First-principles data

crystal & symmetry & case & method & remark & result \\
\hline
CrFe2Al & P4/mmm & - & r2SCAN-L & - & average DOS within approximately ±0.2 eV of the Fermi level 0.772 states/eV per atom; ⟨v$_{F}$⟩ 1.982 10⁵ m/s; spin polarization ratio near the Fermi energy 66.19 %; largest atomic spin magnetic moment 1.028 μ_B \\
ScFeSi & I4/mmm & (100) surface, 3.8 Å film & HSE06 & doubtful: it includes the strain energy of another functional's geometry & surface energy γ 1.60 J/m2 \\